When cleavage on the (100) plane of BaF2 (Fm-3m) (fluorite-type structure, a cut that shares one atomic plane's atoms between the two sides, with F outermost on both sides) is calculated with r2SCAN+rVV10 on r2SCAN geometries (remark: not checked against measurements; this cut was chosen for its relaxed work, and a flat one may break fewer bonds), the rigid W_sep (both faces together, unrelaxed) is 2.26 J/m^2 and the σ_max of the rigid traction–separation curve (estimated at the r²SCAN peak position) is 13.1 GPa.
When cleavage on the (11-20) plane of hexagonal tantalum nitride (TaN) (#189) (ε modification, fracture between planes spaced 1.58 Å, one half ending in N atoms, the other in Ta atoms) is calculated with RPBE on rescaled r2SCAN geometries (remark: not checked against measurements; may be of another magnetic state), the rigid W_sep (both faces together, unrelaxed) is 5.45 J/m^2 and the σ_max of the rigid traction–separation curve (estimated at the r²SCAN peak position) is 49.3 GPa.
When cleavage on the (10-11) plane of rhombohedral lithium niobate (LiNbO₃) (#161) (LiNbO₃ prototype, corrugated fracture plane with 0.60 Å of interlocking, O termination on both faces) is calculated with r2SCAN (remark: not checked against measurements; may depend on the slab's thickness; this cut was chosen for its relaxed work, and a flat one may break fewer bonds), the rigid W_sep (both faces together, unrelaxed) is 4.66 J/m^2 and the rigid W_sep per broken bond is 0.91 eV.
We ran r2SCAN+rVV10 on r2SCAN geometries on cleavage on the (110) plane of BaTiO3 (P4mm) (tetragonal perovskite structure, a cut that shares one atomic plane's atoms between the two sides, with O outermost on both sides) (remark: not checked against measurements; in r2SCAN the structure is unstable, or nearly so, even before it's strained; this cut was chosen for its relaxed work, and a flat one may break fewer bonds) and found that its rigid W_sep (both faces together, unrelaxed) is 4.82 J/m^2 and its σ_max of the rigid traction–separation curve (estimated at the r²SCAN peak position) is 30.4 GPa.
We ran r2SCAN on cleavage on the (310) plane of C (Fd-3m) (a cut that shares one atomic plane's atoms between the two sides) (remark: not checked against measurements; this cut was chosen for its relaxed work, and a flat one may break fewer bonds) and found that its rigid W_sep (both faces together, unrelaxed) is 17.00 J/m^2, its critical cleavage stress σc for rigid separation is 191.4 GPa, its opening δ at σ_max is 0.6 Å and its rigid W_sep per broken bond is 3.54 eV.
We ran r2SCAN+rVV10 on r2SCAN geometries on cleavage on the (211) plane of cubic cobalt aluminide (CoAl) (#221) (cleaved between atomic layers 1.15 Å apart, each surface terminated by both Co and Al) (remark: not checked against measurements; alternating moments, which are left out, would lower it) and found that its rigid W_sep (both faces together, unrelaxed) is 6.57 J/m^2 and its σ_max of the rigid traction–separation curve (estimated at the r²SCAN peak position) is 40.6 GPa.
When cleavage on the (110) plane of cubic barium stannate (BaSnO₃) (#221) (cubic perovskite, one atomic plane's atoms partitioned between the two cleaved sides, outermost O on each side) is calculated with r2SCAN (remark: not checked against measurements; this cut was chosen for its relaxed work, and a flat one may break fewer bonds), the rigid W_sep (both faces together, unrelaxed) is 4.02 J/m^2, the critical cleavage stress σc for rigid separation is 26.1 GPa, the opening δ at σ_max is 0.53 Å and the rigid W_sep per broken bond is 0.76 eV.